DFT results

amorphous ternary oxide containing gallium and zinc in a mole ratio of 1 to 2, Ga atom (with a share of the trapped electrons; neighbours O at 1.92, 1.92 and 1.98 Å; nearest metal Zn at 2.62 Å; 3.78 Å from the defect) at an O vacancy holding one H (charge -1; as H on metal; the missing O was bonded to 4 Zn; nearest metals Zn at 1.7 Å, Zn at 2.0 Å, Zn at 2.3 Å, Zn at 2.7 Å and Zn at 3.3 Å) by r²SCAN (remark: a learned potential made the glass; it may ionize in a larger cell; metals trap two of the electrons, and in HSE06 such forms are almost never as stable as charge +1; includes a lasting rearrangement of the glass) => gain of s electrons in the atom's sphere (relative to the same atom without the defect) 0.16
fluorinated anatase TiO2(101), with 5.2 terminal F and 5.2 bridging F per nm², O atom (bonded to H and C, and to Ti of the surface; donating an H bond to F) of intact adsorbed EtOH, adsorption density 0.86 nm⁻² by HSE06 ΔSCF on r2SCAN+rVV10 geometries (remark: not checked against measurements) => core-level O 1s binding-energy shift (relative to O bonded to H and C in gaseous EtOH) 0.97 eV
beta-Ga2O3, complex formed by Sn replacing Ga and Fe replacing Ga, charge +1, spin 5/2, on the Ga site with 6 O at a mean 2.00 Å and the Ga site with 6 O at a mean 2.00 Å, about C1 symmetry, nucleus: Fe with 6 O at 1.93 to 2.18 Å, part of the defect and with the most spin by PBEsol on HSE06 geometries (remark: transition-metal guests' couplings missed their lab check; the orbital term is left out, and may be large) => isotropic ⁵⁷Fe hyperfine coupling a -16.2 MHz, axial ⁵⁷Fe hyperfine coupling b (A∥ = a + 2b) 0.17 MHz
monoclinic As2Se3, Ca replacing As, 4e position, CN = 3 (Se), average neighbour distance 2.42 Å by r2SCAN+rVV10 => distance from the Ca atom to its nearest neighbour, Se (charge +3) 2.92 Å, displacement of the Ca atom from the lattice site (charge +3) 1.48 Å, distance from the Ca atom to its nearest neighbour, Se (charge +1) 2.93 Å, displacement of the Ca atom from the lattice site (charge +1) 1.24 Å, distance from the Ca atom to its nearest neighbour, Se (charge -1) 2.86 Å, displacement of the Ca atom from the lattice site (charge -1) 0.70 Å